Computed values

hexagonal In₂Pt₃Sr (P6mm)
functional: r2SCAN meta-GGA
density: 11.80 g/cm³
cohesive energy: 4.72 eV/atom
states at Fermi level: 0.254 per eV per atom

antiperovskite Sc3InB (Pm-3m)
functional: DFT-LDA
density: 4.50 g/cm³
states at Fermi level: 1.05 per eV per atom

monoclinic calcium hydroxybromide (C2/m)
functional: r2SCAN+rVV10
density: 3.22 g/cm³
energy above competing phases: -65 meV/atom
cohesive energy: 4.43 eV/atom

tetragonal OTeZr (P4/nmm)
functional: r2SCAN meta-GGA
density: 6.28 g/cm³
energy above competing phases: 34 meV/atom
cohesive energy: 5.97 eV/atom

orthorhombic CsNaTe₃Zr (Cmcm)
functional: r2SCAN meta-GGA
density: 4.85 g/cm³
energy above competing phases: 130 meV/atom
cohesive energy: 3.46 eV/atom

rhombohedral BaN₃Re (R3m)
functional: r2SCAN meta-GGA
density: 8.56 g/cm³
energy above competing phases: 128 meV/atom
cohesive energy: 5.36 eV/atom

tetragonal IrPt₂Th (P4/mmm)
functional: r2SCAN meta-GGA
density: 18.47 g/cm³
cohesive energy: 7.05 eV/atom
states at Fermi level: 0.643 per eV per atom

Li2AgBi (Fm-3m)
functional: r2SCAN meta-GGA
density: 7.34 g/cm³
energy above competing phases: 60 meV/atom
cohesive energy: 2.44 eV/atom
states at Fermi level: 0.32 per eV per atom